| Compound | Space group | System | Theory | Remark | ΔE<sub>f</sub> [eV] |
|---|---|---|---|---|---|
| Ti<sub>3</sub>CrC<sub>4</sub> | R-3m, #166 | neutral carbon vacancy defect (v<sub>C</sub>) (next to 3 Cr and 3 Ti), 32-atom cell, from the pure elements | r²SCAN | - | 0.3 |
| HfRuGa<sub>5</sub> | P4/mmm, #123 | neutral antisite ruthenium on the gallium sublattice (Ru<sub>Ga</sub>) (11-fold site), 28-atom cell, from the pure elements | HSE06 | doubtful: it includes the strain energy of another functional's geometry | 0.6 |
| Ca<sub>7</sub>Sn<sub>2</sub>GeN<sub>2</sub> | Cmmm, #65 | neutral calcium vacancy defect (v<sub>Ca</sub>) (site 3 of 4), 24-atom cell, from the pure elements | r2SCAN+SOC | doubtful: it includes the strain energy of another functional's geometry | 3.4 |
| Ca2HfPt4Ga3 | P-4m2 | neutral C interstitial, 30-atom cell, from the pure elements | r2SCAN+SOC | doubtful: it includes the strain energy of another functional's geometry | 1.2 |